First-principles data

When MnFeCo₃Ni₃ (#25) is calculated with PET-OMat-S (machine-learned potential), the min. optical phonon freq. at Γ (imag. as negative) is 149.7 cm⁻¹. We ran PBE on MgZn₄S₄Se (#160) (uniaxial ε_[0001] = +4.5%, ε⊥ = 0) and found that its average electron effective mass is 0.16 mₑ.